Simulation summary

Crystal & Symmetry & Case & Functional & Remark & Result \\
\hline
orthorhombic ordered Sc$_{0.8}$Ga$_{0.2}$N & Immm, no. 71 & - & r2SCAN & - & theoretical minimum direct band gap 1.236 eV \\
TaNb2Si2 & P4/mbm & - & WC & doubtful: it includes the strain energy of another functional's geometry & ΔE$_f$ -0.69 eV atom⁻¹ \\
monoclinic Ta$_2$Nb$_4$As$_3$P$_3$ & C2, no. 5 & neutral As antisite on the Nb site (site 3 of 3), 36-atom cell, from the pure elements & r2SCAN & - & ΔE$_f$ 4.88 eV \\
tetragonal ordered Ag$_3$Ga$_{0.5}$Al$_{0.5}$ & P4/mmm, no. 123 & Ag-site Li (next to 8 Ag and 4 Ga), 1 in 24 & MACE-MPA-0 (machine-learned potential) & - & substitution energy -0.71 eV \\
hexagonal Sc$_7$P$_3$ & P6$_3$mc, no. 186 & Sc-site W (site 1 of 3), 1 in 28 & WC & doubtful: it includes the strain energy of another functional's geometry & substitution energy 0.82 eV \\
monoclinic Ga$_2$Al$_6$As$_5$Sb$_3$ & Cm, no. 8 & neutral As vacancy (site 3 of 5), 48-atom cell, from the pure elements & PBEsol & doubtful: it relaxed to a cell whose proportions differ from the given one's by over 8% & ΔE$_f$ 3.34 eV \\
TiAl$_3$ & - & (111) thin film, about 11 Å thick & PBEsol+DMFT & - & largest paramagnetic-state d-shell local moment at long times 0.153 μB; largest instantaneous d-shell magnetic moment 1.669 μB; quasiparticle mass enhancement 1/Z 1.124 \\
tetragonal HfCu$_4$Zn$_4$(100) slab & I4/mmm, no. 139 & 16.8 Å film & r²SCAN+rVV10+SOC & - & work function Φ 4.75 eV \\
tetragonal Rh$_4$InSn$_6$(001) slab & I-42m, no. 121 & 9.7 Å film & r²SCAN+SOC & - & surface energy 0.95 J/m² \\
triclinic AgCu$_3$In$_4$Te$_8$ & P1, no. 1 & Cu-site Ni (site 1 of 3), 1 in 6 & BEEF-vdW & doubtful: the moment doesn't fit the electron count, so bands are partly filled on this k-mesh & M$_{tot}$ per cell 1.145 μB; maximum local spin moment 0.639 μB \\
trigonal Au$_3$Cu$_2$ & P-3m1, no. 164 & - & r²SCAN-L & - & atomic volume 16.9 A^3/atom \\
tetragonal Ni$_2$CuAl$_3$(110) slab & P4/mmm, no. 123 & 4.1 Å film & PBEsol & - & work function Φ 4.81 eV \\